| formula | symmetry | theory | formation energy [eV/atom] |
|---|---|---|---|
| Ca6P2N | P21/c | r2SCAN+rVV10 | -1.03 |
| LaPdAu2Zn2 | Cmmm | DFT-r2SCAN | -0.61 |
| Ca7IrN6 | Ibam | DFT-r2SCAN | -0.79 |
| Sc2Mg3Cu4 | P-3m1 | DFT-r2SCAN | -0.14 |
| Mg8Pt6Sb | R-3 | DFT-r2SCAN | -0.72 |
| Fe2IrO6 | Pnnm | r2SCAN+U | -1.23 |
| SrAl2(PO4)2F2 | P212121 | DFT-r2SCAN | -3.17 |
| Sc6Sn2BiTe3 | C2/m | r2SCAN+rVV10 | -1.07 |
| MgInSn4 | C2/m | DFT-r2SCAN | 0.07 |
| HfVSn | P4/nmm | DFT-r2SCAN | -0.27 |
| BiNi2Te3 | C2/m | r2SCAN+rVV10 | -0.22 |
| Rh2WIn | P4/mmm | DFT-r2SCAN | -0.29 |
| Ca2GaBiAs | P21/m | r2SCAN+rVV10 | -0.84 |
| In2TiTa2S6 | C2/m | DFT-r2SCAN | -1.06 |
| InRhPuO6 | P-31c | DFT-r2SCAN | -1.93 |
| PdClF2 | P1 | DFT-r2SCAN | -1.14 |
| ScHf5 | P-62m | DFT-r2SCAN | -0.01 |
| Rb3TeF | Pm-3m | r2SCAN+rVV10 | -1.94 |
| ZrCr2 | I41/amd | DFT-r2SCAN | 0.12 |
| PtCdSn | R-3m | DFT-r2SCAN | -0.45 |
| Ti5RuZn4 | P4/mmm | DFT-r2SCAN | -0.34 |
| CsTlSn2Cl6 | C2/c | r2SCAN+rVV10 | -1.45 |
| Tl4TeS | C2/c | r2SCAN+rVV10 | -0.35 |
| Pd6Pt2Bi | C2/m | DFT-r2SCAN | -0.10 |
| NaNi2P3O10 | P21/m | r2SCAN+U | -2.23 |
| Na2SrAg2Sb2 | R-3m | r2SCAN+rVV10 | -0.60 |
| Cs3RbBr4 | Cmmm | r2SCAN+rVV10 | -2.00 |
| Rb2PbPdF6 | Fm-3m | DFT-r2SCAN | -2.38 |
| Zr3PdC | Cmcm | DFT-r2SCAN | -0.73 |
| CeZnB5O10 | P21/c | r2SCAN+U | -2.81 |
| Zr3Co3Ga | Cmcm | DFT-r2SCAN | -0.32 |
| NaTbSi2O6 | P21/c | DFT-r2SCAN | -3.16 |